Calculated properties

Sc2InAlN4 (space group R-3m) (R-3m order with 20% unlike pairs) was studied in DFT (PBE), where its atomic volume equals 11 Å³/atom.
Within DFT (PBEsol), TaNbC2 (tantalum niobium carbide) (space group P-6m2) (-0.8% biaxial strain in the (0001) plane) is found to have a computed electronic band gap of 0.0 eV.
RbSO2F (rubidium fluorosulfite) (space group P21/m) (+1% biaxial strain in the (001) plane) was studied in HSE06@PBE, where its computed electronic band gap equals 5.7 eV.
Within DFT (PBEsol), klockmannite CuSe (space group P63/mmc) (-1% uniaxial strain along [0001]) is found to have a density of states N(E) averaged over approximately E_F ± 0.4 eV of 0.337 states/eV per atom, a strain energy of 0.878 meV atom⁻¹ and an applied uniaxial stress (σ > 0 for tension) of -1.336 GPa.
Within DFT (PBEsol), VW2N3 (vanadium tungsten nitride) (space group Amm2) is found to have a density of states N(E) averaged over approximately E_F ± 0.2 eV of 0.497 states/eV per atom.
BiCuSeO (space group P4/nmm) (-0.8% uniaxial strain along [100]) was studied in PET-MAD-S 1.6 (machine-learned potential), where its atomic volume equals 17 Å³/atom.
Measurements on Ni (Fm-3m) find a shear modulus of 80 GPa, a Young's modulus of 210 GPa (approximate) and a C11 of 251 GPa (cubic, single crystal, 298 K, adiabatic). Ni (nickel) (space group Fm-3m) was studied in DFT (PBE), where its density of states N(E) averaged over approximately E_F ± 0.2 eV equals 1.707 states/eV per atom, its average electron speed at the Fermi level equals 2.746 10⁵ m/s, its spin polarization near the Fermi level equals -79.55 %, its G_VRH equals 92.84 GPa, its polycrystalline Young's modulus (Hill) equals 240.6 GPa and its elastic constant C11 equals 274.0 GPa.
Within HSE06@PBE, CdMg3Se2Te2 (space group Pm) is found to have a computed direct band gap of 1.991 eV.
Within HSE06@PBE, SnSi5C6 (space group C2) (at 15 GPa) is found to have a computed electronic band gap of 2.3 eV.
Within MACE-MPA-0 (machine-learned potential), the Hf-Zr-Mn compound Hf4Zr3Mn (space group Pmm2) is found to have a bulk modulus B of 78 GPa.
CN4Ta2V3 (space group P3m1) (+1.2% biaxial strain in the (10-10) plane) was studied in DFT (PBE), where its cell length c equals 13.90 Å, its theoretical density equals 9.735 g cm⁻³, its nearest-neighbor distance averaged over all atoms equals 2.124 Å, its shortest V nearest-neighbour distance equals 2.085 Å, its distance from vanadium to the furthest atom in its first coordination sphere equals 2.167 Å and its lattice strain Δd/d_0 of the (10-10) planes equals -0.600 %.
Within r2SCAN meta-GGA, As4In5P (space group Cm) (-4.5% biaxial strain in the (001) plane) is found to have a lattice parameter a of 13.59 Å, a b-axis length of 4.100 Å, a cell length c of 10.61 Å, a theoretical density of 5.663 g cm⁻³, a nearest-neighbor distance averaged over all atoms of 2.562 Å and a shortest As nearest-neighbour distance of 2.583 Å.
Within optB88-vdW, HfTiVN3 (hafnium titanium vanadium nitride) (space group I4mm) (-1% biaxial strain in the (001) plane) is found to have a density of states N(E) averaged over approximately E_F ± 0.2 eV of 0.477 states/eV per atom.
Within DFT (PBEsol), a sheet of S3SeV2 (on the lattice of Mo2S3Se) is found to have a magnetic moment of 0.3 μ_B/atom.
Within DFT (PBEsol), Pb6S5Te (space group P3m1) is found to have a computed electronic band gap of 0.7 eV.
Within r2SCAN meta-GGA, cubic perovskite cesium lead bromide is found to have an average electron effective mass of 0.23 m_e.